Calculated properties

crystal	space group	functional	formation energy [eV per atom]
Zn₅In₂Sn₅N₁₂	Pc	r2SCAN+rVV10	-0.1
CdNi₃F₈	R3̄	r2SCAN+U	-2.3
Ba₂TaF₉	P6̄2m	r²SCAN	-3.9
YBiAl₂O₆	P2₁/m	r²SCAN	-2.9
LGSe	Pna2₁	r2SCAN+rVV10	-1.0
La₂O₂(O₂)	P2₁/c	r²SCAN	-3.1
ordered Mg₂.₈₁₂₅Cd₀.₁₈₇₅N₂	R3	r2SCANh	-0.8
CaHgSe₂	Pnnm	r²SCAN	-1.3